{"formula": "TaMoS2Se2", "sg": "P3m1", "case": "neutral Ta vacancy, 24-atom cell, from the pure elements", "xc": "DFT (LDA)", "remark": "doubtful: it includes the strain energy of another functional's geometry", "defect formation energy [eV]": 4.36}
{"formula": "C5Si4Sn", "sg": "P3m1, no. 156", "case": "neutral carbon vacancy (site 4 of 5), 30-atom host supercell, chemical potentials taken from the elemental phases", "xc": "PBE+D3(BJ)", "remark": "doubtful: it includes the strain energy of another functional's geometry", "defect formation energy [eV]": 4.38}
{"formula": "Ge5N8Si", "sg": "Pm, no. 6", "case": "neutral germanium vacancy (site 2 of 5), 28-atom host supercell, chemical potentials taken from the elemental phases", "xc": "DFT-r2SCAN", "remark": "doubtful: it includes the strain energy of another functional's geometry", "defect formation energy [eV]": 9.25}
{"formula": "tetragonal sodium tetrahydridoborate", "sg": "P42/nmc, no. 137", "case": "neutral hydrogen vacancy, 24-atom host supercell, chemical potentials taken from the elemental phases", "xc": "AM05", "remark": "doubtful: it includes the strain energy of another functional's geometry", "defect formation energy [eV]": 2.00}
{"formula": "Li2O4VZn", "sg": "P-6m2, no. 187", "case": "neutral lithium vacancy, 32-atom host supercell, chemical potentials taken from the elemental phases", "xc": "DFT-PBE", "defect formation energy [eV]": 2.67}
{"formula": "Nb2W3", "sg": "I4/mmm, no. 139", "case": "neutral tungsten antisite on the niobium site, supercell of 25 atoms, under tungsten-rich conditions", "xc": "DFT (LDA)", "remark": "doubtful: it includes the strain energy of another functional's geometry", "defect formation energy [eV]": -0.05}
{"formula": "Au2Na", "sg": "I41/amd, no. 141", "case": "neutral gold antisite on the sodium site, in-plane strain: -0.5% biaxial, plane: (001), cell size: 24 atoms, μ_Na at the Na-rich limit", "xc": "DFT-PBE", "defect formation energy [eV]": 1.77}
{"formula": "magnesium telluride", "sg": "Cmc21, no. 36", "case": "neutral tellurium vacancy, in-plane strain: +1.5% biaxial, plane: (10-10), cell size: 32 atoms, μ_Mg at the Mg-rich limit", "xc": "MACE-MPA-0 (machine-learned potential)", "defect formation energy [eV]": 2.02}